{"formula": "Nb6Ta", "sg": "I4/mmm", "case": "(100) facet, slab thickness = 6.5 Å", "xc": "DFT (r2SCAN)", "remark": "doubtful: the cells may differ in a second way, such as a distortion that only some of them made, so their differences needn't come from the stated change", "mean distance to the nearest neighbour [Å]": 2.697, "distance between the film's outermost nuclei [Å]": 5.423, "shortest distance between two atoms [Å]": 2.490}
{"formula": "HfScGe4", "sg": "Amm2", "case": "(010) facet, slab thickness = 5.7 Å", "xc": "DFT (r2SCAN)", "mean distance to the nearest neighbour [Å]": 2.654, "shortest distance between two atoms [Å]": 2.463}
{"formula": "VNb2TaC2", "sg": "P3m1", "case": "(11-20) facet, slab thickness = 9.2 Å", "xc": "DFT (r2SCAN)", "mean distance to the nearest neighbour [Å]": 2.081, "distance between the film's outermost nuclei [Å]": 7.652, "shortest distance between two atoms [Å]": 1.955}
{"formula": "W2IrRh", "sg": "P4/mmm", "case": "(110) surface, 5.8 Å film", "xc": "DFT (r2SCAN)", "mean distance to the nearest neighbour [Å]": 2.684, "distance between the film's outermost nuclei [Å]": 3.757, "shortest distance between two atoms [Å]": 2.671}
{"formula": "O3-cobalt dioxide", "case": "ultrathin sheet, N = 2 layers", "xc": "r²SCAN+D3(BJ)", "mean distance to the nearest neighbour [Å]": 1.852, "height between the outermost atoms [Å]": 6.290, "mean spacing of the layers [Å]": 4.426}
{"formula": "Ti3Sn", "sg": "Cmcm", "case": "(110) surface, 15.0 Å film", "xc": "DFT (r2SCAN)", "mean distance to the nearest neighbour [Å]": 2.766, "distance between the film's outermost nuclei [Å]": 13.57, "shortest distance between two atoms [Å]": 2.630}
{"formula": "Pb2SnS3", "sg": "Immm", "case": "(100) surface, 8.3 Å film", "xc": "DFT (r2SCAN)", "mean distance to the nearest neighbour [Å]": 2.671, "distance between the film's outermost nuclei [Å]": 6.636, "shortest distance between two atoms [Å]": 2.604}
{"formula": "Sc3Cu3SiGe2", "sg": "P-62m", "case": "(10-10) surface, 22.2 Å film", "xc": "DFT (r2SCAN)", "mean distance to the nearest neighbour [Å]": 2.574, "distance between the film's outermost nuclei [Å]": 21.34, "shortest distance between two atoms [Å]": 2.439}
{"formula": "Zr2Ge", "sg": "I4/mmm", "case": "(100) facet, slab thickness = 3.9 Å", "xc": "DFT (r2SCAN)", "mean distance to the nearest neighbour [Å]": 2.722, "distance between the film's outermost nuclei [Å]": 2.544, "shortest distance between two atoms [Å]": 2.675}
{"formula": "FeNb5", "sg": "Cmmm", "case": "(100) facet, slab thickness = 6.8 Å", "xc": "DFT-PBEsol", "mean distance to the nearest neighbour [Å]": 2.680, "distance between the film's outermost nuclei [Å]": 4.665, "shortest distance between two atoms [Å]": 2.515}
{"formula": "CuPd2Mg", "case": "slab cut parallel to the (110) plane, about 11 Å thick, with aluminum in place of the outermost copper", "xc": "DFT-PBEsol", "mean distance to the nearest neighbour [Å]": 2.599, "height between the outermost atoms [Å]": 9.082, "distance from a replaced site to the nearest atom of the rest of the film [Å]": 2.574}
{"formula": "NiCoSrP2", "sg": "I-4m2", "case": "(100) facet, slab thickness = 3.8 Å", "xc": "DFT-PBEsol", "mean distance to the nearest neighbour [Å]": 2.256, "distance between the film's outermost nuclei [Å]": 3.126, "shortest distance between two atoms [Å]": 2.079}
{"formula": "Pd3Mg2Sb", "sg": "P-3m1", "case": "(10-10) facet, slab thickness = 7.8 Å", "xc": "DFT (r2SCAN)", "mean distance to the nearest neighbour [Å]": 2.652, "distance between the film's outermost nuclei [Å]": 6.580, "shortest distance between two atoms [Å]": 2.531}
{"formula": "Al3Ga2P5", "sg": "C2", "case": "(100) facet, slab thickness = 17.3 Å", "xc": "hybrid DFT (HSE06)", "mean distance to the nearest neighbour [Å]": 2.344, "distance between the film's outermost nuclei [Å]": 16.53, "shortest distance between two atoms [Å]": 2.293}
{"formula": "AgZr5", "sg": "P4/mmm", "case": "(101) facet, slab thickness = 6.1 Å", "xc": "DFT (r2SCAN)", "mean distance to the nearest neighbour [Å]": 2.987, "distance between the film's outermost nuclei [Å]": 4.891, "shortest distance between two atoms [Å]": 2.891}
{"formula": "Co2Ir", "sg": "P-6m2", "case": "(11-20) facet, slab thickness = 5.2 Å", "xc": "DFT-PBEsol", "remark": "not the ground state", "mean distance to the nearest neighbour [Å]": 2.394, "distance between the film's outermost nuclei [Å]": 3.748, "shortest distance between two atoms [Å]": 2.307}
{"formula": "RuIr8", "sg": "I4/mmm", "case": "(110) surface, 22.9 Å film", "xc": "DFT (r2SCAN)", "mean distance to the nearest neighbour [Å]": 2.670, "distance between the film's outermost nuclei [Å]": 20.91, "shortest distance between two atoms [Å]": 2.619}
{"formula": "Sn2CdO2Br2", "sg": "C2/m", "case": "ultrathin sheet, N = 2 layers", "xc": "r²SCAN+rVV10", "mean distance to the nearest neighbour [Å]": 2.343, "height between the outermost atoms [Å]": 10.73, "mean spacing of the layers [Å]": 6.742}
{"formula": "Rb2SnZn2Te4", "sg": "C2/m", "case": "(010) surface, 8.9 Å film", "xc": "hybrid DFT (HSE06)", "mean distance to the nearest neighbour [Å]": 2.858, "distance between the film's outermost nuclei [Å]": 7.040, "shortest distance between two atoms [Å]": 2.502}
{"formula": "ZnSnAsSb", "sg": "Cc", "case": "(010) surface, 8.6 Å film", "xc": "hybrid DFT (HSE06)", "mean distance to the nearest neighbour [Å]": 2.555, "distance between the film's outermost nuclei [Å]": 7.058, "shortest distance between two atoms [Å]": 2.444}
{"formula": "CuYMgP2", "sg": "P3m1", "case": "(11-20) facet, slab thickness = 4.0 Å", "xc": "hybrid DFT (HSE06)", "mean distance to the nearest neighbour [Å]": 2.459, "distance between the film's outermost nuclei [Å]": 2.234, "shortest distance between two atoms [Å]": 2.340}
{"formula": "gallium diiodide", "sg": "C2", "case": "(100) facet, slab thickness = 12.4 Å", "xc": "hybrid DFT (HSE06)", "mean distance to the nearest neighbour [Å]": 2.656, "distance between the film's outermost nuclei [Å]": 12.02, "shortest distance between two atoms [Å]": 2.509}
{"formula": "CaRh2GeP", "sg": "I4mm", "case": "(100) surface, 8.0 Å film", "xc": "DFT (r2SCAN)", "mean distance to the nearest neighbour [Å]": 2.460, "distance between the film's outermost nuclei [Å]": 6.523, "shortest distance between two atoms [Å]": 2.267}
{"formula": "ReMo2S5Te", "sg": "Cm", "case": "ultrathin sheet, 1L", "xc": "r²SCAN+D3(BJ)", "mean distance to the nearest neighbour [Å]": 2.412, "height between the outermost atoms [Å]": 3.454, "lattice constant a [Å]": 3.213, "lattice constant b [Å]": 17.02}
{"formula": "Nb2WRuO8", "sg": "Cmmm", "case": "(010) surface, 10.3 Å film", "xc": "DFT (r2SCAN)", "mean distance to the nearest neighbour [Å]": 1.933, "distance between the film's outermost nuclei [Å]": 9.492, "shortest distance between two atoms [Å]": 1.829}
{"formula": "SrRbCl2Br", "sg": "P4/mbm", "case": "(101) facet, slab thickness = 4.7 Å", "xc": "hybrid DFT (HSE06)", "mean distance to the nearest neighbour [Å]": 2.878, "distance between the film's outermost nuclei [Å]": 4.323, "shortest distance between two atoms [Å]": 2.707}
{"formula": "InRuSc", "sg": "P-62m", "case": "(10-10) facet, slab thickness = 4.4 Å", "xc": "DFT (r2SCAN)", "mean distance to the nearest neighbour [Å]": 2.598, "distance between the film's outermost nuclei [Å]": 3.662, "shortest distance between two atoms [Å]": 2.550}
{"formula": "RhAl8", "sg": "I4/mmm", "case": "(101) surface, 10.7 Å film", "xc": "DFT (r2SCAN)", "mean distance to the nearest neighbour [Å]": 2.654, "distance between the film's outermost nuclei [Å]": 9.350, "shortest distance between two atoms [Å]": 2.589}
{"formula": "yttrium fluoroselenide", "sg": "P63/mmc", "case": "(10-10) facet, slab thickness = 10.5 Å", "xc": "hybrid DFT (HSE06)", "mean distance to the nearest neighbour [Å]": 2.443, "distance between the film's outermost nuclei [Å]": 10.68, "shortest distance between two atoms [Å]": 1.971}
{"formula": "scheelite lutetium niobate", "case": "(001) facet, slab thickness = 8.1 Å", "xc": "hybrid DFT (HSE06)", "mean distance to the nearest neighbour [Å]": 1.913, "distance between the film's outermost nuclei [Å]": 7.264, "shortest distance between two atoms [Å]": 1.821}
{"formula": "VCaB4", "sg": "P6/mmm", "case": "(11-20) facet, slab thickness = 4.5 Å", "xc": "DFT (r2SCAN)", "mean distance to the nearest neighbour [Å]": 1.970, "distance between the film's outermost nuclei [Å]": 4.028, "shortest distance between two atoms [Å]": 1.668}
{"formula": "MgCdHg3Te5", "sg": "Imm2", "case": "(010) surface, 4.6 Å film", "xc": "DFT (r2SCAN)", "mean distance to the nearest neighbour [Å]": 2.759, "distance between the film's outermost nuclei [Å]": 3.216, "shortest distance between two atoms [Å]": 2.736}